r2SCAN+U predicts that AlMnBiO5 (Pbam) has an electrons per atom (filled shells, Bi 6s) of 1.8, a band centre from the valence band top (filled shells, Bi 6s) of -8.29 eV, an electrons per atom (filled shells, Bi 6p) of 1.2, a band centre from the valence band top (filled shells, Bi 6p) of -4.53 eV, an electrons per atom (filled shells, Mn 3d) of 4.8 and a band centre from the valence band top (filled shells, Mn 3d) of -4.89 eV.
r2SCAN+rVV10 predicts that SrBaAs2 (Cm) has an absorption of a small sphere in water (400 to 700 nm) of 8.2 μm²/μm³ and an absorption of a small sphere in water (700 to 1350 nm) of 2.7 μm²/μm³.
r²SCAN predicts that In3Nb2Hf3 (Immm) has a resistivity times mean free path along worst axis of 24.7 ×10⁻¹⁶ Ω m².
r²SCAN gives CuPd2 (P63/mmc) an interband ε2 (0.5 eV) of 90, an interband ε2 (0.75 eV) of 56, an interband ε2 (1 eV) of 44, an interband ε2 (1.25 eV) of 32, an interband ε2 (1.5 eV) of 27 and an interband ε2 (2 eV) of 19.
r²SCAN gives cadmium pyrophosphate (P-1) an electron mass (at 19° from the normal to the ab plane) of 0.47 m_e and an electron mass (across that direction) of 0.43 m_e.
r²SCAN predicts that Cr3Mo3C (Fd-3m) has a nearest neighbours (Mo–C) of 2.13 Å and a nearest neighbours (Cr–Cr) of 2.42 Å.
r²SCAN predicts that PtNi12Ge3 (P4/mmm) has a volume of 11.3 Å³/atom.
r²SCAN gives Sr2LaF8 (Immm) a bulk modulus of 74 GPa.
r²SCAN gives In2Pd2SrBa (P-3m1) a nearest neighbours (Pd–In) of 2.72 Å, a nearest neighbours (Sr–Pd) of 3.39 Å and a nearest neighbours (Ba–In) of 3.63 Å.
r²SCAN gives Ga4CuPt3Sr2 (P-4m2) a mean Bader charge (Sr) of 1.43 e, a mean Bader charge (Pt) of -1.37 e, a mean Bader charge (Cu) of -0.24 e and a mean Bader charge (Ga) of 0.37 e.
r2SCAN+rVV10 predicts that InLi2RbCl6 (R-3) has an electron mass (in the ab plane) of 0.97 m_e and an electron mass (along c) of 1.0 m_e.
r²SCAN predicts that AlFeMn2 (P4mm) has a field gradient Vzz (Fe) of 0.89 ×10²¹ V/m², a field gradient's asymmetry (Fe) of 0.00, a field gradient Vzz (Al) of -0.41 ×10²¹ V/m², a field gradient's asymmetry (Al) of 0.00, a quadrupole coupling size (Al) of 1.45 MHz and a highest NQR line (Al) of 0.434 MHz.